DFT results

BaPtF6 (R-3) by r²SCAN → calculated least direct gap 3.25 eV
Ca4O3(OH)2 (#164) by r2SCAN+rVV10 → calculated least direct gap 4.94 eV
NaLiCl2 (#166) by r²SCAN → calculated least direct gap 6.43 eV
BaAg4S3 (#2) by r2SCAN+rVV10 → calculated least direct gap 1.53 eV
Y2GeCl2 (R-3m) by HSE → calculated least direct gap 1.03 eV
Ca2SbI (#166) by HSE → calculated least direct gap 2.19 eV
Y2GeI2 (#166) by rev-vdW-DF2 → calculated least direct gap 0.50 eV
lithium metathiogermanate (#36) by HSE → calculated least direct gap 3.77 eV
calcium sulphate (#88) by HSE → calculated least direct gap 8.33 eV
AgPo2Br (#14) by HSE → calculated least direct gap 1.27 eV
Rb4TiO4 (P-1) by HSE → calculated least direct gap 4.40 eV
BiAl3O6 (P-3) by HSE → calculated least direct gap 4.67 eV
NaZn3AlS5 (#31) by HSE → calculated least direct gap 3.13 eV
LiSr2Cu3Se4 (#31) by HSE → calculated least direct gap 1.96 eV
AgGaSnS4 (#82) by HSE → calculated least direct gap 2.59 eV
orthorhombic dibarium diphosphate by r²SCAN → calculated least direct gap 5.90 eV
Cs2PbB6O12 (#167) by HSE → calculated least direct gap 4.80 eV
Rb3MgH5 (#123) by r²SCAN → calculated least direct gap 3.65 eV
Cs2NaCaF5 (Imma) by r²SCAN → calculated least direct gap 5.99 eV
YAgO2 (#166) by HSE → calculated least direct gap 4.36 eV, density 5.75 g/cm³
Al4Te3S3 (#8) by HSE → calculated least direct gap 3.25 eV
NaTlCdF6 (I4mm) by HSE → calculated least direct gap 2.72 eV
Na2Tb2ThCl12 (#1) by r2SCAN+rVV10 (remark: 4f levels left out) → calculated least direct gap 4.28 eV
Y3S2F5 (#166) by r²SCAN → calculated least direct gap 3.71 eV